{"formula": "Ca₃Mg₆Sn₂Si₃", "sg": "P6₃/m", "xc": "DFT-r2SCAN", "modulus of rigidity [GPa]": 41, "Young's modulus [GPa]": 97}
{"formula": "SrCa₇Sb₈S₁₆F₈", "sg": "P1", "xc": "DFT-r2SCAN", "high-frequency dielectric constant ε∞ (r2SCAN)": 8.07}